First-principles data

We ran r²SCAN on S substituting for As in K3BAs2 [C2/c] (1 in 8) and found that its substitutional energy is -0.37 eV.

We ran N12 on a copper substitutional on silver (4-fold site) in Ag3PdBa2Sb4 [P-4m2, no. 115] (site fraction 1/12) (remark: doubtful: it includes the strain energy of another functional's geometry) and found that its substitutional energy is -0.07 eV.

When a rhenium substitutional on tin in SnS2 [I4_1/amd, no. 141] (site fraction 1/8) is calculated with N12, the substitutional energy is 1.06 eV.

We ran optB88-vdW on a hafnium substitutional on calcium in Mg3Ca [P6_3/mmc, no. 194] (site fraction 1/12) (remark: doubtful: it includes the strain energy of another functional's geometry) and found that its substitutional energy is 1.13 eV.